Simulation summary

Within GGA-PBEsol, ordered In<sub>0.5</sub>Al<sub>0.5</sub>N [P3m1, #156] is found to have a mean electron mass of 0.14 m_e.
Within WC, ScAl2N3 [I-4m2] is found to have a mean electron mass of 0.47 m_e.
In<sub>2</sub>Ga<sub>5</sub>P<sub>7</sub> [R3m, #160] was studied in DFT-LDA, where its mean electron mass equals 0.15 m_e.
Within r²SCAN+D3(BJ), ordered Mg<sub>0.5</sub>Hg<sub>0.25</sub>Zn<sub>0.25</sub>Te<sub>0.25</sub>Se<sub>0.75</sub> [Pmm2, #25] is found to have a mean electron mass of 0.15 m_e.
Within DFT-LDA, Ga5P4As [Imm2] (remark: doubtful) is found to have a mean electron mass of 0.34 m_e.
Li<sub>2</sub>InO<sub>2</sub>F [P-3m1, #164] was studied in GGA-PBEsol, where its mean electron mass equals 0.47 m_e.
Within DFT-LDA, LiCaN [P4<sub>2</sub>/mmc, #131] is found to have a mean electron mass of 0.30 m_e.
BaSn<sub>3</sub>Te<sub>4</sub> [Pm-3m, #221] was studied in r²SCAN, where its mean electron mass equals 0.14 m_e.
Within GGA-PBEsol, CsCa<sub>4</sub>P<sub>2</sub>As [P4/mmm, #123] is found to have a mean electron mass of 0.43 m_e.
Within GGA-PBEsol, CaMgH<sub>2</sub>N<sub>2</sub> [Pnnm, #58] is found to have a mean electron mass of 0.27 m_e.
Within GGA-PBEsol, Al3GaPAs2Sb [P1] (remark: doubtful) is found to have a mean electron mass of 0.18 m_e.
Within r²SCAN, Na<sub>2</sub>N<sub>3</sub>Br [P4/mbm, #127] is found to have a mean electron mass of 0.59 m_e.
Within GGA-PBEsol, ZrSn<sub>3</sub>S<sub>7</sub>Se [R3m, #160] is found to have a mean electron mass of 0.43 m_e.
SiGeBi2Se6 [P31m] was studied in rVV10, where its mean electron mass equals 0.11 m_e.
Li2RbAs [Fm-3m] was studied in DFT-LDA (remark: doubtful), where its mean electron mass equals 0.16 m_e.
Within GGA-PBEsol, BaCaSn [P4/nmm, #129] is found to have a mean electron mass of 0.14 m_e.